We ran LDA on N:Hf0.5Zr0.5O2 (antipolar Pbca, N on 6.25% of anion sites, compensating V_O on 3.12% of O sites) (stress-free, one quasi-random Hf16Zr16O58N4 cell) (remark: not checked against measurements) and found that its shortest edge of the pseudocubic cell is 4.982 Å, its middle edge of the pseudocubic cell is 5.050 Å and its longest edge of the pseudocubic cell is 5.160 Å.
When Ru on Nb's site in B-Nb2O5 (C2/c) is calculated with r²SCAN, the Bader charge of the Ru atom (defect charge -3) is 1.57 e.